Computed values

Compound, Space group, System, Theory, Remark, Result
Co4In3Zn, P4/mmm, -, HSE06 hybrid DFT, -, lowest optical phonon frequency at Γ (imaginary shown as negative) 82.23 cm-1
hexagonal K3Bi, P63/mmc, at 2 GPa, PET-OMAD-S+D3(BJ) (machine-learned potential), -, lowest optical phonon frequency at Γ (imaginary shown as negative) 30.52 cm-1
FeNiAl2, P4/mmm, -, HSE06 hybrid DFT, -, lowest optical phonon frequency at Γ (imaginary shown as negative) 198.5 cm-1
AuGaTe2, I4/mcm, -, DFT (PBEsol), -, lowest optical phonon frequency at Γ (imaginary shown as negative) -70.87 cm-1
LaCuOSe, P4/nmm, -, DFT (PBEsol), -, lowest optical phonon frequency at Γ (imaginary shown as negative) 50.64 cm-1; average high-frequency dielectric constant 8.325; mean long-wavelength refractive index 2.885
CuW8, I4/mmm, -, MACE-MPA-0 (machine-learned potential), -, lowest optical phonon frequency at Γ (imaginary shown as negative) 78.26 cm-1
AgMg4NiPd2, R-3m, -, PET-OMat-S (machine-learned potential), -, lowest optical phonon frequency at Γ (imaginary shown as negative) 76.60 cm-1
CeCu2Si2, I4/mmm, -, MACE-MPA-0 (machine-learned potential), -, lowest optical phonon frequency at Γ (imaginary shown as negative) 78.34 cm-1
Cl6GaY, Fm-3m, -, DFT (PBEsol), -, lowest optical phonon frequency at Γ (imaginary shown as negative) -57.23 cm-1
BH2N, P43212, under 0.5 GPa, HSE06+D3(BJ), -, lowest optical phonon frequency at Γ (imaginary shown as negative) 50.00 cm-1
BrRhSe, P3m1, -, BEEF-vdW, -, lowest optical phonon frequency at Γ (imaginary shown as negative) 117.4 cm-1
CCa2Fe2Sn2, C2/m, -, PET-OMat-S (machine-learned potential), -, lowest optical phonon frequency at Γ (imaginary shown as negative) 90.07 cm-1
C2H5N3S3, Cc, -, rVV10, -, lowest optical phonon frequency at Γ (imaginary shown as negative) 32.98 cm-1
Co10FeNi, Pmm2, -, DFT (PBEsol), -, lowest optical phonon frequency at Γ (imaginary shown as negative) 76.74 cm-1
CLu2N2O2, P-3m1, -, DFT (PBEsol), -, lowest optical phonon frequency at Γ (imaginary shown as negative) 92.46 cm-1
GaPd5, Pmmn, -, DFT (PBEsol), -, lowest optical phonon frequency at Γ (imaginary shown as negative) 26.78 cm-1
Al5Co2Ni2Pt, P2/m, -, SevenNet-l3i5 (machine-learned potential), -, lowest optical phonon frequency at Γ (imaginary shown as negative) 72.71 cm-1
Y2ScAlO6, C2/m, -, DFT (PBEsol), -, lowest optical phonon frequency at Γ (imaginary shown as negative) 34.49 cm-1; average high-frequency dielectric constant 4.548; mean long-wavelength refractive index 2.132
InN6Sc5, P2/m, -, PET-MAD-S 1.6 (machine-learned potential), -, lowest optical phonon frequency at Γ (imaginary shown as negative) 136.0 cm-1
HfNTa2, Cmc21, -, MACE-MPA-0 (machine-learned potential), doubtful: it relaxed to a cell whose proportions differ from the given one's by over 8%, lowest optical phonon frequency at Γ (imaginary shown as negative) 52.89 cm-1
B4Zr5, R-3m, -, MACE-MPA-0 (machine-learned potential), -, lowest optical phonon frequency at Γ (imaginary shown as negative) 61.91 cm-1
Ag3Sr, P63/mmc, -, MACE-MPA-0 (machine-learned potential), -, lowest optical phonon frequency at Γ (imaginary shown as negative) 39.84 cm-1
In2Pu, P6/mmm, -, SevenNet-l3i5 (machine-learned potential), not the ground state, lowest optical phonon frequency at Γ (imaginary shown as negative) -41.23 cm-1
Hf3N7Ru4, C2/m, -, DFT (PBEsol), -, lowest optical phonon frequency at Γ (imaginary shown as negative) -159.3 cm-1